Crystal; Case; Functional; Remark; Log10 of the reaction probability per collision from the gas (300 °C, if the layer doesn't block it)
reaction Ru(C2H5)Cp(CO)2* → RuCp(CO)2* + C2H5* on Ru(0001) precovered with 3.8 NH per nm²; surface cell area 1.59 nm²; harmonic transition-state theory on RPBE//rev-vdW-DF2; may be too fast, as any rise to the separated fragments isn't counted; -14.7
decomposition of adsorbed Mo(CO)6 to adsorbed Mo(CO)5 and adsorbed CO on Mo(110) with 11.4 preadsorbed O atoms per nm²; surface cell area 1.75 nm²; harmonic transition-state theory on RPBE//rev-vdW-DF2; "the layer has a lower arrangement that the search missed; the layer rearranges into a higher form than its reference, and a lower one may exist; may be too fast, as any rise to the separated fragments isn't counted"; -27.0